Computed values

Crystal & Symmetry & Case & Method & Remark & Zero-field splitting D (spin-spin part only) [MHz] & Size of the zero-field splitting E (spin-spin part only) [MHz] \\
\hline
4H-silicon carbide & P63mc & substitutional Al on the Si site next to substitutional Mg on the Si site (Al(Si)–Mg(Si)), S = 1 defect in 4H, Q = -1, occupying Si_h and Si_k, ~Cs symmetry & HSE06 hybrid DFT & such values missed their lab check; not corrected for spin contamination & 1868 & 457 \\